Calculated properties

1. Co4GdC (P6/mmm, No. 191): PBE+U E_form -0.13 eV/atom
2. Sn2Pb2I7Br, two-dimensional crystal, +1% biaxial strain in its plane: PBE theoretical energy band gap 2.06 eV